Computed values

Calculations on SnSi$_5$Ge$_6$ (space group No. 8) (-2.4% uniaxial strain along [100]) with DFT (PBE) yield a calculated band gap of 0.20 eV.

With HSE06 hybrid DFT, we obtain for a sheet of ScSbSTe2 (remark: doubtful) an ionisation energy of 5.47 eV.

With r2SCAN meta-GGA, we obtain for cristobalite-like germanium(IV) selenide (space group No. 122) (-2.4% uniaxial strain along [100], other dimensions held) (remark: doubtful: it includes the strain energy of another functional's geometry) an E$_{strain}$ of 6.421 meV atom⁻¹.

With DFT (PBEsol), we obtain for a freestanding sheet of SnSb$_2$Te$_4$ an electron affinity χ of 4.28 eV.

Calculations on Co$_5$Cu$_3$ (space group No. 187) (+1.2% biaxial strain in the (0001) plane) with SevenNet-l3i5 (machine-learned potential) yield an E$_{strain}$ of 3.334 meV atom⁻¹ and an avg. in-plane stress (+ = tension) of 3.926 GPa.

With MACE-MPA-0 (machine-learned potential), we obtain for InGaAl2O6 (space group R3) (-1.2% biaxial strain in the (0001) plane) an atomic volume of 9.9 Å^3/atom.

With MACE-MPA-0 (machine-learned potential), we obtain for trigermanium tetranitride (space group No. 159) an atomic volume of 12.8 Å^3/atom.

With DFT-LDA, we obtain for HfSnSi$_2$O$_8$ (space group No. 119) (-0.5% uniaxial strain along [001]) a calculated band gap of 2.65 eV.